DFT results

## monoclinic Ge2Si2O7 (C2/c, monoclinic)
HSE06 results
calculated smallest valence-to-conduction band separation at the same k-point: 6.11 eV
calculated band gap with SOC: 6.07 eV